{"formula": "Ag2HgBr2I2", "sg": "P1", "xc": "HSE06 hybrid DFT", "calculated E_gap [eV]": 2.36}
{"formula": "YRh2Al2", "sg": "I4/mmm, #139", "case": "in the YCo2Al2 lattice", "xc": "r2SCAN meta-GGA", "incompressibility [GPa]": 209}
{"formula": "HfRu4Zn2Ge", "sg": "P4/mmm, #123", "xc": "MACE-MPA-0 (machine-learned potential)", "stiffness matrix element C44 [GPa]": 88.83, "polycrystalline Poisson's ratio ν (Hill average)": 0.306, "polycrystalline longitudinal sound velocity [km/s]": 5.198, "transverse elastic wave velocity in the polycrystal [km/s]": 2.746, "Debye temperature derived from elastic moduli [K]": 373.1}
{"formula": "MoIr3", "sg": "Cmcm", "case": "on the lattice of MnIr3", "xc": "HISS", "calculated E_gap [eV]": 0.00}
{"formula": "Ti3GaN2", "sg": "P63/mmc, #194", "case": "at 10 GPa", "xc": "r2SCAN meta-GGA", "(V − V_0)/V_0 [%]": -4.519}
{"formula": "Ca2HfTiO6", "sg": "I4/m", "case": "at 1.5 GPa", "xc": "evGW0@PBEsol", "calculated E_gap [eV]": 5.39}
{"formula": "Sr2PdLiAs2", "sg": "Pmmn", "xc": "SCAN+rVV10", "calculated E_gap [eV]": 0.00}
{"formula": "W2N3", "sg": "P63/mmc, #194", "case": "at 1.5 GPa", "xc": "DFT-LDA", "near-Fermi-level density of states (DOS, window half-width ≈ 0.2 eV) [states/eV per atom]": 0.422}